DFT results

Calculations on HgZn2SeTe2 (Imm2) (uniaxial strain ε = +1% along [010]) with DFT-PBEsol yield a minimum optical phonon frequency ω_min at the Γ point (imaginary modes negative) of 28.88 cm⁻¹.
Calculations on Ti2PdZn (I4/mmm) with DFT-PBEsol yield a DOS within ~0.2 eV of E_F of 1.100 states/eV per atom, a mean Fermi velocity ⟨v_F⟩ of 3.798 10⁵ m/s, a G_H of 39.60 GPa, a VRH-averaged elastic modulus E of 108.7 GPa, an elastic constant C11 of 159.2 GPa and an elastic constant C12 of 124.1 GPa.
With DFT (r2SCAN), we obtain for TaGe (I41md) a DOS within ~0.2 eV of E_F of 0.836 states/eV per atom and a mean Fermi velocity ⟨v_F⟩ of 2.296 10⁵ m/s.
With rVV10, we obtain for N (P42/mnm) (at 1 GPa) (remark: doubtful: two programs disagree under rVV10) a volume of 17.0 A^3/atom.
Calculations on InCdBiBr2Cl4 (C2) with hybrid DFT (HSE06) yield a Cl–neighbour distance averaged over the 2 closest atoms of 2.694 angstrom and a Br–neighbour distance averaged over the 2 closest atoms of 2.826 angstrom.
With GW (G0W0 from PBEsol), we obtain for Na4BaP2 (R-3m) a calculated band gap of 1.57 eV.
With hybrid DFT (HSE06), we obtain for InGa2Al3As6 (P3m1) (remark: doubtful: the cell isn't fully relaxed) a formation energy of -0.52 eV per atom.
Calculations on HfRh2Cu (Fm-3m) with hybrid DFT (HSE06) yield a DOS within ~0.2 eV of E_F of 0.428 states/eV per atom, a mean Fermi velocity ⟨v_F⟩ of 5.945 10⁵ m/s, a G_H of 66.82 GPa, a VRH-averaged elastic modulus E of 180.0 GPa, an elastic constant C11 of 244.6 GPa and an elastic constant C12 of 171.1 GPa.
With r2SCAN+D4, we obtain for LiIn2AsTe2 (I-4m2) a hole eff. mass (directional harmonic avg.) of 0.275 mₑ.
With hybrid DFT (HSE06), we obtain for TiRhCuSn (F-43m) (remark: doubtful: the gap is so narrow that the bands may be inverted) a hole eff. mass (directional harmonic avg.) of 0.603 mₑ.
With hybrid DFT (HSE06), we obtain for TiCrRu5Ir (Amm2) (under 16 GPa) a calculated band gap of 0.00 eV.
With DFT-PBEsol, we obtain for Pb3SeTe2 (Immm) a minimum optical phonon frequency ω_min at the Γ point (imaginary modes negative) of -29.93 cm⁻¹.
With DFT (LDA), we obtain for Pb3CdS4 (C2/m) a minimum optical phonon frequency ω_min at the Γ point (imaginary modes negative) of 53.43 cm⁻¹.
With DFT (r2SCAN), we obtain for LiHfIrGe (F-43m) (shear strain of +4.5% between the [001] and [110] directions) a total (electronic + ionic) dielectric constant of 26.0.
Calculations on TaV2Mo5 (I4/mmm) with PET-OMat-S (machine-learned potential) yield an elastic constant C44 of 59.52 GPa, a Poisson's ratio from the Hill-averaged bulk and shear moduli of 0.351, a polycrystalline longitudinal sound velocity of 5.650 km/s, a shear sound speed (polycrystalline) of 2.707 km/s and a Debye temperature from elastic constants of 363.8 K.
With DFT (r2SCAN), we obtain for HgHf2Ti (P4/mmm) an a-axis length of 3.078 angstrom, a unit cell dimension c of 8.563 angstrom, a D_calc of 12.39 g/cc and an average distance from each atom to its closest neighbor of 3.020 angstrom.